First-principles data

r2SCAN+rVV10 predicts that the reaction MoO2Cl2 → MoO2Cl2* (in which the surface's O-Si bond parts) at a full inhibitor layer of aniline (bound by aniline → C6H6N* + H*; 1.4 per nm²) on SiO2 (amorphous, dried, strained exposed Si, 1.4 free OH/nm²) (supercell area of 1.45 nm²) (remark: not checked against measurements; one patch of a glass that a learned potential made; the slab has a lower form) has an energy of the transition state with respect to the separated reactants of -0.03 eV, an Ea from the adsorbed state of 0.76 eV and a ΔEr for forming the adsorbed products from the non-interacting reactants of -1.20 eV.